ZrC(100) [Fm-3m] on top of LuIr2(100) [Fd-3m] was studied in r2SCAN+rVV10, where its work of separation equals 3.01 J/m², its shortest distance across equals 2.02 Å and its contact potential equals -0.973 eV.